Si(001)-(2×1) with H on the surrounding sites and one Sb atom in the nearest non-bonded equivalent top-layer site, reaction Ge2H6(g) → GeH3* + GeH3* (dissociative adsorption) at the two atoms of one dimer (bare Si and bare Si), Sb without H, 2.36 nm² supercell / rev-vdW-DF2//r²SCAN+rVV10 (remark: not checked against measurements) / adsorption energy before reaction (negative if bound): -0.54 eV / reaction energy (from the separated reactants to the product): -2.49 eV